First-principles data

Ge dopant in Al13Ga35N48 under an applied strain of +1.35% | VASP (PBEsol, Makov-Payne) | depth of the (+1/−1) charge-state transition level: -0.986 eV | optical ionisation energy: 0.195 eV
Sn in Al31Ga14In3N48 at +2% strain | Our DFT code (r2SCAN, Freysoldt) | depth of the (+1/−1) charge-state transition level: -0.230 eV | effective correlation energy U_eff: 0.545 eV | optical ionisation energy: 1.03 eV
Se dopant in Al39Ga9N48 under an applied strain of −1% | VASP (PBEsol, Makov-Payne) | depth of the (+1/−1) charge-state transition level: -0.268 eV | effective correlation energy U_eff: 0.641 eV | optical ionisation energy: 0.602 eV
S dopant in Al40Ga8N48 under an applied strain of −1% | HSE (32% exact exchange) with Kumagai-Oba charge correction | depth of the (+1/−1) charge-state transition level: 0.243 eV | optical ionisation energy: 1.39 eV
Al34Ga12In2N48:Sn | Our DFT code (r2SCAN, Freysoldt) | depth of the (+1/−1) charge-state transition level: 0.0231 eV | effective correlation energy U_eff: 0.0453 eV
Al48N48:S | Our DFT code (r2SCAN, Freysoldt) | depth of the (+1/−1) charge-state transition level: 0.0305 eV | optical ionisation energy: 0.645 eV
Sn dopant in Al20Ga28N48 under an applied strain of +2% | VASP (PBEsol, Makov-Payne) | depth of the (+1/−1) charge-state transition level: -0.541 eV | effective correlation energy U_eff: 1.16 eV | optical ionisation energy: 0.620 eV
Sn dopant in Al38Ga6In4N48 under an applied strain of −1% | VASP (PBEsol, Makov-Payne) | depth of the (+1/−1) charge-state transition level: 0.00407 eV | effective correlation energy U_eff: 0.0819 eV | optical ionisation energy: 1.39 eV
Sn in Al11Ga36In1N48 | Our DFT code (r2SCAN, Freysoldt) | depth of the (+1/−1) charge-state transition level: -0.658 eV | effective correlation energy U_eff: 1.38 eV
Al27Ga21N48:Sn | VASP (PBEsol, Makov-Payne) | depth of the (+1/−1) charge-state transition level: -0.188 eV | effective correlation energy U_eff: 0.465 eV | optical ionisation energy: 1.03 eV
C in Al36Ga12N48 | VASP (PBEsol, Makov-Payne) | depth of the (+1/−1) charge-state transition level: 0.363 eV | optical ionisation energy: 1.96 eV
C dopant in Al12Ga33In3N48 under an applied strain of −0.45% | Our DFT code (r2SCAN, Freysoldt) | depth of the (+1/−1) charge-state transition level: -0.138 eV | effective correlation energy U_eff: 0.403 eV | optical ionisation energy: 0.924 eV
Sn dopant in Al28Ga20N48 under an applied strain of +1% | VASP (PBEsol, Makov-Payne) | depth of the (+1/−1) charge-state transition level: -0.228 eV | effective correlation energy U_eff: 0.546 eV | optical ionisation energy: 0.982 eV
Sn in Al32Ga16N48 at −1% strain | VASP (PBEsol, Makov-Payne) | depth of the (+1/−1) charge-state transition level: 0.0641 eV | optical ionisation energy: 1.35 eV
Al38Ga9In1N48:O | VASP (PBEsol, Makov-Payne) | depth of the (+1/−1) charge-state transition level: -0.438 eV | optical ionisation energy: 0.213 eV
Al35Ga10B3N48:Sn | Our DFT code (r2SCAN, Freysoldt) | depth of the (+1/−1) charge-state transition level: 0.146 eV | effective correlation energy U_eff: 0.237 eV | optical ionisation energy: 1.05 eV